SnPtSSe<sub>3</sub> (space group #8), ultrathin sheet, 2 layers thick | HSE06+D3 | cleavage energy 0.3 J/m2
InSiS3 (space group C2/m) | rev-vdW-DF2 | formation enthalpy -0.6 eV atom⁻¹
Pb<sub>2</sub>CdSnTe<sub>4</sub> (space group #10) | r2SCAN+rVV10 | formation enthalpy -0.4 eV atom⁻¹
Fe4CoSi (space group P4/mmm), (110) surface, 7.9 Å film | N12 | net spin moment 1.8 Bohr magnetons per atom
YNi<sub>2</sub>Cu<sub>4</sub> (space group #139) | hybrid DFT (HSE06) (remark: doubtful: it includes the strain energy of another functional's geometry) | formation enthalpy -0.1 eV atom⁻¹
(100) VNiSi surface (space group #62), 14.8 Å thin film | hybrid DFT (HSE06) (remark: doubtful: it includes the strain energy of another functional's geometry) | surface energy σ 3.2 J/m2
Pd<sub>3</sub>Ni (space group #139) | PET-OMat-S (machine-learned potential) | compression modulus 158 GPa
Ti2Co (space group I4/mcm) | DFT (r2SCAN) | a-axis lattice constant 5.840 Å | c 5.179 Å | mass per unit volume 5.816 g cm⁻³ | mean nearest-neighbor separation 2.515 Å | shortest interatomic distance 2.515 Å
Al4SnGeTe2 (space group I-4) | MACE-MPA-0 (machine-learned potential) | transverse acoustic velocity v<sub>T</sub> in polycrystalline form 2.223 km/s | θ<sub>D</sub> from elastic constants 241.5 K
Cs<sub>2</sub>Rb<sub>2</sub>OBr<sub>2</sub> (space group #139), neutral interstitial Cu atom, 35-atom supercell, elemental reference states | DFT (r2SCAN) | E<sub>form</sub> 2.5 eV
Ti2VMoC4 (space group R3m) | hybrid DFT (HSE06) | D(E) averaged from about 0.4 eV below to about 0.4 eV above E<sub>F</sub> 0.341 states/eV per atom
(0001) Ni<sub>2</sub>ZnAl<sub>2</sub> surface (space group #164), 9.7 Å thin film | DFT (PBEsol) | work function 4.3 eV